pristine (100) surface of TiN, RuO4 adsorbed on a full inhibitor layer of hexafluoroacetylacetone (enol) (bound by Hhfac → C5HO2F6* + ½ H2; 2.8 per nm²), less one molecule per cell,, 1.78 nm² cell by r2SCAN+rVV10 (remark: not checked against measurements; its electronic state is in doubt) -> ΔE_ads for the molecularly adsorbed state (negative = stable) -7.70 eV
aminated monoclinic HfO2(001) surface with 3.8 NH2 and 3.8 OH groups per nm² (all in bridging sites), reaction N-H* + Ru(tmm)(CO)3 → N-Ru(CO)3(tmm·H)* (Ru(tmm)(CO)3 = tricarbonyl(trimethylenemethane)ruthenium), 1.06 nm² cell by optB88-vdW//r2SCAN+rVV10 (remark: r2SCAN+rVV10 missed its lab check on barriers; the slab has a lower form) -> ΔE_TS (vs. separated reactants) 0.89 eV
amorphous SiO2 surface with an OH density of 4.1 nm⁻² and chemisorbed O-Co(CO)2* formed when CoCp(CO)2 reacts at O-H* and releases CpH, reaction Co(CO)2* + H2 → CoH(CO)2* + H* (with that H on an atom that held the fragment), 1.45 nm² cell, gas at 10 Pa by transition-state theory on optB88-vdW//r2SCAN+rVV10 (remark: not checked against measurements; a higher saddle may lie on the way; a lower path may exist; one patch of a glass that a learned potential made; other bonds change too; the precursor's own reaction is doubtful; the product can fall back, so it assumes a further step that takes 1 s; the slab has a lower form; with estimated vibrations) -> log10 of net reaction events per site per second at 150 °C, disregarding competing reactions -13.5, log10 of net reaction events per site per second at 250 °C, disregarding competing reactions -12.9, log10 of net reaction events per site per second at 350 °C, disregarding competing reactions -12.4, log10 of net reaction events per site per second at 450 °C, disregarding competing reactions -12.1